First-principles data

With r2SCAN+rVV10, we obtain for the (311) face of L12 Fe₃Ga (Pm-3m, No. 221) (5.4 Å thin film) a magnetic moment per atom of 2.0 μ_B/atom.
Calculations on the (110) face of Pd₂NiAu (P4/mmm, No. 123) (3.9 Å thin film) with r2SCAN (remark: doubtful: the run may have ended in a false, metastable or unconverged electronic or spin state) yield a magnetic moment per atom of 0.4 μ_B/atom.
Calculations on the (010) surface of Pd2Ni (Immm) (9.2 Å film) with r2SCAN yield a magnetic moment per atom of 0.5 μ_B/atom.
With MS-B86bl, we obtain for the (110) face of TiMnRuAl (F-43m, No. 216) (4.2 Å thin film) (remark: doubtful) a magnetic moment per atom of 0.7 μ_B/atom.
Calculations on V₂CdCl₆ (C2/m, No. 12) with rVV10 (remark: not the ground state) yield a magnetic moment per atom of 0.7 μ_B/atom.
Calculations on the (11-20) face of Fe (P6/mmm, No. 191) (5.7 Å thin film) with MGGAC yield a magnetic moment per atom of 2.8 μ_B/atom.
With PBEsol, we obtain for Ti2CuAl3 (P63/mmc) a magnetic moment per atom of 0.1 μ_B/atom.
With r2SCAN, we obtain for Ca₂Mn₂CuNiAs₄ (I2₁2₁2₁, No. 24) a magnetic moment per atom of 0.8 μ_B/atom.
Calculations on CoI2O6 (P21) with r2SCAN yield a magnetic moment per atom of 0.3 μ_B/atom.
Calculations on the (110) face of Cu₂Ge₃O₈ (C2/m, No. 12) (9.7 Å thin film) with PBEsol (remark: not the ground state; doubtful: two programs disagree under PBEsol) yield a magnetic moment per atom of 0.2 μ_B/atom.
Calculations on a sheet of Li2OsCl6 (R-3) (2 layers) with rVV10 yield a magnetic moment per atom of 0.2 μ_B/atom.
Calculations on the (001) surface of Pt2Pd2Ni5 (C2/m) (11.0 Å film) with HISS (remark: doubtful: the run may have ended in a false, metastable or unconverged electronic or spin state) yield a magnetic moment per atom of 0.7 μ_B/atom.
Calculations on the (10-10) face of Sr₂Ni₃ (P-3m1, No. 164) (7.0 Å thin film) with HSE03 yield a magnetic moment per atom of 0.4 μ_B/atom.
Calculations on the (001) face of ScCr₂Te₄ (C2/m, No. 12) (6.1 Å thin film) with LDA yield a magnetic moment per atom of 0.2 μ_B/atom.
Calculations on the (100) face of ScCoH₃ (Cmcm, No. 63) (3.4 Å thin film) with PBEsol yield a magnetic moment per atom of 0.2 μ_B/atom.
With PBEsol, we obtain for the (010) face of CrPd₂Au₆ (C2/m, No. 12) (6.0 Å thin film) (remark: not the ground state) a magnetic moment per atom of 0.5 μ_B/atom.
Calculations on the (010) face of Zr₂FeSi₂ (C2/m, No. 12) (7.7 Å thin film) with HSE06 yield a magnetic moment per atom of 0.4 μ_B/atom.
With PBEsol, we obtain for PbFe₂HfO₆ (Pmn2₁, No. 31) (remark: not the ground state) a magnetic moment per atom of 0.7 μ_B/atom.
Calculations on SrMnF₆ (R-3m, No. 166) with RS-DDH yield a magnetic moment per atom of 0.4 μ_B/atom.
Calculations on a sheet of CuV2F12 (P-1) (1 layer) with LDA yield a magnetic moment per atom of 0.1 μ_B/atom.
With rev-vdW-DF2+U, we obtain for a thin (110)-oriented layer of K₂NiO₂ (thickness ≈ 11 Å, Co substituted for the outermost Ni) a magnetic moment per atom of 0.5 μ_B/atom.
Calculations on CoRu₃Ag₆Cu₆ (Pm, No. 6) with HSE06 yield a magnetic moment per atom of 0.4 μ_B/atom.
With LDA, we obtain for a thin (100)-oriented layer of Ru₄Ni₃ (roughly 8 Å in thickness, a {221} face of the cubic parent, outermost ruthenium substituted with iron) a magnetic moment per atom of 0.5 μ_B/atom.
Calculations on SbVS₄ (C2/m, No. 12) with r2SCAN+rVV10 yield a magnetic moment per atom of 0.3 μ_B/atom.